Nb4W2CoNi (No. 166) was studied in DFT (r2SCAN), where its a-axis length equals 4.480 Å, its cell length c equals 21.92 Å, its theoretical density equals 11.21 g/cm³, its ⟨d_NN⟩ equals 2.733 Å, its min. Ni–1NN distance equals 2.748 Å and its distance from Ni to its farthest first-shell neighbor equals 2.756 Å. Mg2GeO4 (I-42d) was studied in hybrid DFT (HSE06), where its a-axis length equals 7.101 Å, its cell length c equals 6.728 Å, its theoretical density equals 3.627 g/cm³, its ⟨d_NN⟩ equals 1.815 Å, its min. Ge–1NN distance equals 1.755 Å and its distance from Ge to its farthest first-shell neighbor equals 1.755 Å. As measured, Mg2GeO4 (olivine, Pnma) has a density of 4.029 g/cm³ (single crystal, 298 K). Within DFT (r2SCAN), GeSn8C (No. 160) (at 1 GPa) is found to have an a-axis length of 4.347 Å, a cell length c of 54.21 Å, a theoretical density of 5.808 g/cm³, a ⟨d_NN⟩ of 2.587 Å, a min. C–1NN distance of 2.186 Å and a distance from C to its farthest first-shell neighbor of 2.186 Å. Be2Cd3SSe4 (No. 119) (-1.5% biaxial strain in the (001) plane) was studied in hybrid DFT (HSE06), where its a-axis length equals 3.879 Å, its cell length c equals 30.10 Å, its theoretical density equals 5.156 g/cm³, its ⟨d_NN⟩ equals 2.427 Å, its min. Se–1NN distance equals 2.273 Å and its distance from Se to its farthest first-shell neighbor equals 2.610 Å.